DFT results

Task: estimate the RPA@r²SCAN result for ScGaAlInN₄ (space group Pm, No. 6).
Answer: alloy formation enthalpy from the Pm parent compounds ScGaAl₂N₄ and ScGaIn₂N₄ 49.04 meV/atom